DFT results

With r2SCAN, from the Fermi surface, we obtain for the lanthanum ruthenium nitride La3RuN (space group Pnma, #62) an average plasma frequency of 2.30 eV.

With PBE, from the Fermi surface, we obtain for YCCl (space group C2/m, #12) an average plasma frequency of 3.65 eV.